Calculated properties

crystal  space group  case  method  remark  result
sillimanite (Al<sub>2</sub>SiO<sub>5</sub>)  -  -  DFT (r2SCAN)  -  isochoric specific heat at 298 K 0.757 J/(g K)
NbCl<sub>4</sub>  No. 12  -  r²SCAN+rVV10  -  vibrational free energy (50 K) 36 meV/atom; vibrational free energy (100 K) 32 meV/atom; vibrational free energy (200 K) 14 meV/atom; vibrational free energy (298 K) -14 meV/atom; vibrational free energy (600 K) -142 meV/atom; vibrational free energy (1000 K) -370 meV/atom
MgCdTe2  Pmc21  -  DFT (r2SCAN)  -  powder d 15.2 pm/V; largest d with pump and harmonic polarised alike 30.1 pm/V; Miller ratio 0.123 pm/V
TiGe<sub>2</sub>  No. 180  -  DFT (r2SCAN)  -  mean linear thermal expansion at 300 K 12.8 ppm/K; mean linear thermal expansion from 300 to 1000 K 13.5 ppm/K; fully quasi harmonic thermal expansion at 300 K 13.7 ppm/K; electrons part of thermal expansion 0.1 ppm/K; mean Gruneisen parameter at 300 K 1.89; thermal pressure at 300 K 4.7 MPa/K
Bi<sub>3</sub>SbSe<sub>6</sub>  No. 11  -  r²SCAN + SOC  The undoped crystal's own electrons and holes change the coefficient by 10 μV/K or more up to 10¹⁸ per cm³ at 600 K and up to 10¹⁹ at 900 K, and the second set's often at heavier doping and lower temperature too. Those values, of which some even have their sign reversed, hang on the gap, and on giving electrons and holes the same relaxation time. r2SCAN usually makes a gap too narrow. HSE06 gives these bands a gap of 0.86 eV  undoped Seebeck coefficient with scattering by density of states (600 K) -527 μV/K; undoped Seebeck coefficient with scattering by density of states (900 K) -361 μV/K
CuAu-ordered InGaP<sub>2</sub>  No. 115  -  DFT (r2SCAN)  -  rms displacement along one axis (P, 0 K) 4.8 pm; rms displacement along one axis (P, 300 K) 8.6 pm; rms displacement along one axis (Ga, 0 K) 4.3 pm; rms displacement along one axis (Ga, 300 K) 9.0 pm; rms displacement along one axis (In, 0 K) 3.9 pm; rms displacement along one axis (In, 300 K) 9.3 pm
alpha-PbO2-type MgF<sub>2</sub>  -  T/K = 600  DFT (r2SCAN)  -  cubic forces at classical thermal displacements percent of harmonic 24; four phonon percent of heat carrying phonons scattering 13; tunnelling percent of conductivity 14
AuO  C2/c  at 300 K  DFT (r2SCAN)  -  lattice thermal conductivity within one 100 nm grain (a) 11 W/(m K); lattice thermal conductivity within one 100 nm grain (b) 4.3 W/(m K); lattice thermal conductivity within one 100 nm grain (c) 14 W/(m K)